Calculated properties

NbMoAuAl5 (space group Pmm2) by HSE → K0 150 GPa
PtS2O8 (space group C2/m) by r²SCAN+rVV10 → average volume per atom 12.6 Å³/atom
RbLi3Ta4O12 (space group Im-3) by GGA-PBEsol → polycrystalline Poisson's ratio ν (Hill average) 0.169, longitudinal wave velocity of the polycrystalline aggregate 6.125 km s⁻¹, speed of sound (shear waves, polycrystal) 3.867 km s⁻¹, elastic Debye temperature θD 566.3 K
CoMnNi2 (space group Pmmm), ε_biax = +1.5% in the (001) plane by MEAM (force field) → average volume per atom 11.5 Å³/atom
CCrGaV (space group P-3m1) by MACE-MPA-0 (machine-learned potential) → K0 166 GPa
CoNiAl4O8 (space group F-43m) by revTPSS (remark: not the ground state) → total magnetic moment per atom 0.36 μB per atom
HgInGa4Se8 (space group P-42m), +0.5% biaxial strain in the (001) plane by OFR2 → DOS near EF (about ±0.4 eV) 0.273 states/eV per atom
C7H11NO5 (space group P-1), -2% [010] uniaxial strain by r²SCAN+D3(BJ) → a-axis lattice constant 6.647 Å, lattice parameter b 6.859 Å, length of lattice vector c 9.802 Å, theoretical density 1.536 g cm⁻³, average nearest-neighbor distance 1.093 Å, shortest C–neighbor distance in the first coordination shell 1.079 Å
InPd2Pt3 (space group Fddd) by vdW-DF2 → DOS near EF (about ±0.4 eV) 0.828 states/eV per atom
CoCr3 (space group Pm-3n), uniaxially strained by +1.6% along [001], zero transverse strain by GGA-PBEsol → average nearest-neighbor distance 2.287 Å, shortest Co–neighbor distance in the first coordination shell 2.479 Å, longest Co–neighbour distance in the first coordination sphere 2.508 Å
Ca3MgSi6 (space group Pm) by rSCAN → DOS near EF (about ±0.2 eV) 0.131 states/eV per atom
Co7Sn (space group Fm-3m) by LAK → spin polarisation near the Fermi level -56.05 %, highest spin moment of any atom 1.914 μB